DFT results

[rSCAN] Tl2InWO3F3 (R3) (remark: doubtful: it includes the strain energy of another functional's geometry): ΔE_mix vs. R3 Tl3WO3F3 and R3 In3WO3F3 = -0.992 meV/atom
[PBEsol] WIn2TlO3F3 (No. 146) (remark: doubtful: the cell and its end members may not have kept one structure): ΔE_mix vs. R3 Tl3WO3F3 and R3 In3WO3F3 = 2.595 meV/atom